DFT results

At the r2SCAN+U level, Mn$_3$(PO$_4$)$_2$ [P2$_1$/c, #14] shows a free energy of adsorbed OH of 1.00 eV, an overpotential of oxygen evolution of 0.38 V, a free energy of the step from OH to O of 1.20 eV and a distance from 1.6 eV of the free energy of the step from OH to O of 0.40 eV.
According to vdW-DF3-opt2, AgAuS$_2$ [C2/m, #12] has a density of 7.58 g/cm³ and an energy above competing phases of -4 meV/atom.
At the r2SCAN meta-GGA level, Mg$_8$AuBe$_7$Si$_{16}$P$_{32}$ [I$\bar{4}$, #82] (remark: the magnetic order is undecided) shows a net moment of 0.01 μB/atom.
At the DFT (PBEsol) level, LaPt5Ge3 [Cmcm] shows a calculated band gap of 0.00 eV.
At the r2SCAN meta-GGA level, LiMn$_4$N$_4$ [I4/m, #87] shows a largest atomic moment of 2.71 μB, a magnetisation of 0.00 T, a size of the spin polarisation at Fermi level of 0.00 % and a lead of parallel spins over the best other order of -284 meV per magnetic atom.
At the HSE06 hybrid DFT level, chalcopyrite ZnSnP2 [I-42d] shows an energy of the cheapest swap of two unlike atoms of 0.84 eV.
According to r2SCAN+U, CdV$_2$O$_4$ [I4$_1$/a, #88] has a shear modulus of 50 GPa and a Young's modulus of 136 GPa.
At the r2SCAN meta-GGA level, TiIrGe [Pnma, #62] (without spin polarization) shows a density of 11.37 g/cm³, a cohesive energy of 6.01 eV/atom and a states at Fermi level of 0.773 per eV per atom.